Calculated properties

PBE+D3 gives a sheet of Janus SnSSe (P3m1) (1 layer) a directional harmonic mean hole mass ⟨1/mh*⟩⁻¹ of 0.348 m_0.
PW91 gives hexagonal Pd6SiGe2 (P-6) (remark: doubtful: it includes the strain energy of another functional's geometry) an E_form of -0.5 eV per atom.
DFT (PBEsol) gives N substituting for C (site 1 of 6) in NbSiC2 (P3m1) (16.7% N) (remark: doubtful) a D(E) averaged from about 0.4 eV below to about 0.4 eV above EF of 0.268 states/eV per atom.
SevenNet-l3i5 (machine-learned potential) gives orthorhombic AuBiO3 (Ama2) (remark: without LO-TO splitting) a maximum zone-center phonon frequency (no LO-TO splitting) of 616 cm-1.
r2SCAN meta-GGA predicts that orthorhombic AlGaTi2 (Pmmm) has a D(E) averaged from about 0.2 eV below to about 0.2 eV above EF of 0.708 states/eV per atom, a Hill-averaged shear modulus GH of 81.25 GPa and a Young's modulus (Voigt–Reuss–Hill average) of 200.2 GPa.
PBE+D3(BJ) predicts that monoclinic Mo2ZrHfS8 (Pm) has a mixing enthalpy with respect to R3m ZrMoS4 and R3m HfMoS4 of 0.119 meV atom⁻¹.
DFT (PBE) predicts that the (010) surface plane of orthorhombic W2VN3 (Amm2) (film thickness 8.5 Å) has a D(E) averaged from about 0.2 eV below to about 0.2 eV above EF of 0.496 states/eV per atom.
WC predicts that a (001)-oriented film of PbSe (thickness ≈ 9 Å) has a conduction band minimum below the vacuum level of 3.7 eV.